DFT results

monoclinic Ag2Al2Te3S(110) surface (C2), outermost layer Te, subsurface Al, Te and Al, from the bulk band edges
functional: HSE06
E_vac − E_VBM: 5.98 eV

MnSc2SnO6 (R3), (01-12) surface, ending in O over O and 2 Sc, from the bulk band edges
functional: r²SCAN+U
E_vac − E_VBM: 4.70 eV

CoO2 (C2/m), (001) surface, ending in O over Co, from the bulk band edges
functional: HSE06
E_vac − E_VBM: 9.20 eV

BaCu2SnSeS3 (P1), (1-10) surface, ending in Cu over 2 S, from the bulk band edges
functional: HSE06
E_vac − E_VBM: 5.82 eV